First-principles data

ZrIn2Hg2Cl6 [C2/m] by r²SCAN+rVV10 → mercury electric field gradient (Vzz) 2.16 ×10²¹ V/m², EFG asymmetry parameter η at the Hg site 0.14, magnitude of CQ(Hg) 20.2 MHz, highest zero-field quadrupole resonance frequency of the Hg nuclei 10.2 MHz